* atomic O adsorbed on fluorinated α-Al2O3(0001), with 15.3 bridging F per nm², coverage 0.73 per nm²: r²SCAN+rVV10 (remark: at best metastable, as a reacted form is lower in r2SCAN+rVV10) minimum non-bonding separation of adsorbate O from surface F 2.72 Å